First-principles data

compound & system & method & remark & result \\
\hline
ZB InP & Ge-on-P substitution, 1E20 defects/cc, defect charge -1, free-carrier scattering off & PBEsol (partly with r2SCAN force constants) + T-matrix and Boltzmann transport & the same calculation in r2SCAN missed its lab check on dopants that give free carriers; the defect's scattering is probably a little low & k_L (T = 200 K) 43.1 W/mK; k_L (T = 400 K) 21.8 W/mK; k_L (T = 600 K) 13.9 W/mK \\
gas-phase dissociative electron attachment e⁻ + SiH2Et → SiHEt + H⁻ & - & PBE0-D3(BJ)//ωB97X-D3(BJ) & not checked against measurements & 0 K thermochemical threshold energy 2.35 eV \\